DFT results

trigonal Ga2NP in P3m1 was studied in DFT (PBE), where its D(E) averaged from about 0.2 eV below to about 0.2 eV above EF equals 0.081 states/eV per atom.
Within SevenNet-l3i5 (machine-learned potential), rhombohedral Au4InAg in R3 (-1% biaxial strain in the (0001) plane) is found to have a strain energy of 0.414 meV atom⁻¹ and a direction-averaged in-plane stress σip (positive for tension) of -0.296 GPa.
orthorhombic GeSi2 in Imma (at 6 GPa) was studied in Tersoff (force field) (remark: without LO-TO splitting), where its highest phonon wavenumber at q = 0 (without LO–TO splitting) equals 575 cm-1.
Within DFT (PBEsol), monoclinic Ti2TaVC4 in C2/m is found to have a unit cell dimension a of 10.09 Å, a unit cell dimension b of 3.044 Å, a c-axis lattice parameter of 5.257 Å, a mass per unit volume of 7.844 g/cm³, an avg. NN distance rNN of 2.128 Å and an interaxial angle β in the conventional cell of 99.87 °.
tetragonal PbCaZr2O6 in P4/mmm was studied in HSE06 hybrid DFT, where its calculated Eg equals 4.1 eV.
orthorhombic HfWTi2O8 in Pmmm was studied in PET-OMat-S (machine-learned potential) (remark: without LO-TO splitting), where its highest phonon wavenumber at q = 0 (without LO–TO splitting) equals 794 cm-1.
tetragonal LaSi2NbO8 in I-4m2 (+1.5% biaxial strain in the (001) plane) was studied in PET-OMat-S (machine-learned potential), where its strain energy equals 4.508 meV atom⁻¹ and its direction-averaged in-plane stress σip (positive for tension) equals 3.813 GPa.
Within MACE-MPA-0 (machine-learned potential), orthorhombic SbAl3P3As in Pmm2 is found to have a formation energy from the elements of -0.3 eV/atom.